Simulation summary

r2SCAN+rVV10 run on clean (111) facet of Cu, reaction CoCp2 → CoC5H5* + C5H5* (CoCp2 = bis(cyclopentadienyl)cobalt), lateral cell area: 0.88 nm² finished: Bader charge of the reacting Cu atom at the transition state = 0.10 e, Bader charge of the reacting Co atom at the transition state = 0.73 e